First-principles data

Task: estimate the MN15-L result for Mn2PtNi9 (P-3m1).
Answer: magnetization M 1.3 μB per atom